Computed values

reaction Mo(C6H6)2* → Mo(cyclo[CCHCHCHCHCH])(C6H6)* + H* on Mo(110) precovered with 11.4 H per nm², supercell area of 1.75 nm²; harmonic transition-state theory on optB88-vdW//rev-vdW-DF2 (remark: the same calculation in rev-vdW-DF2 missed its lab check on clean surfaces' barriers; the barrier may be too high, as the path starts above the reactants' lowest state; any barrier to entering the layer is left out; may be too fast, as any rise to the separated fragments isn't counted); common logarithm of the reaction probability per surface collision from the gas phase at 300 °C, layer blocking not included 0.0
reaction Ru(acac)3* → Ru(CH3C(O)CHC(CH2)O)(acac)2* + H* on Ru(0001) precovered with 3.8 NH per nm², 1.59 nm² cell, acac: acetylacetonate; harmonic transition-state theory on RPBE//rev-vdW-DF2 (remark: any barrier to entering the layer is left out; may be too fast, as any rise to the separated fragments isn't counted); common logarithm of the reaction probability per surface collision from the gas phase at 300 °C, layer blocking not included -29.4